First-principles data

clean amorphous Al2O3 surface, Al atom (in C2H6Al; bonded to 2 C, and to 2 O of the surface) of reacted AlMe3 (split into C2H6Al (on Al and O) and CH3 (on Al)), adsorbed at a surface density of 0.90 × 10¹⁴ per cm² by HSE06 ΔSCF on r2SCAN+rVV10 geometries (remark: its lab check passed, but had no case like this; one small patch, and a learned potential made the glass; its calibration, in a metal, may not carry over; other products may be lower) -> Al 2p3/2 XPS peak position on a binding-energy scale zeroed at the adsorbate-free surface's vacuum level and calibrated with one measured line 80.00 eV
bare, unpassivated (110) RuAl, surface Al atom (bonded to 6 Ru and 3 Al, and to N and C of the adsorbate; 0.3 Å below the adsorbate-free surface's top heavy atom) beside intact adsorbed pyridine, adsorbed at a surface density of 1.00 × 10¹⁴ per cm² by RPBE ΔSCF on r2SCAN+rVV10 geometries (remark: its lab check passed, but had no case like this; its calibration, in a metal, may not carry over) -> Al 2p3/2 core-level binding energy relative to E_F (calibrated against one experimental peak) 72.21 eV
bare, unpassivated (10-10) AlN, surface Al atom (bonded to 3 N, and to Cl of the adsorbate; 0.1 Å below the adsorbate-free surface's top heavy atom) beside reacted SiCl4 (split into Cl3Si (on Al and N) and Cl (on Al)), adsorbed at a surface density of 1.08 × 10¹⁴ per cm² by r2SCAN ΔSCF on r2SCAN+rVV10 geometries (remark: its lab check passed, but had no case like this; its calibration, in a metal, may not carry over; other products may be lower) -> Al 2p3/2 XPS peak position on a binding-energy scale zeroed at the adsorbate-free surface's vacuum level and calibrated with one measured line 77.97 eV
bare NiAl(110), surface Al atom (bonded to 6 Ni and 4 Al, and to C of the adsorbate; 0.1 Å below the adsorbate-free surface's top heavy atom; one of 2 alike) beside intact adsorbed C2H2, coverage 1.08 per nm² by RPBE ΔSCF on r2SCAN+rVV10 geometries (remark: its lab check passed, but had no case like this; its calibration, in a metal, may not carry over) -> Al 2p3/2 core-level binding energy relative to E_F (calibrated against one experimental peak) 72.40 eV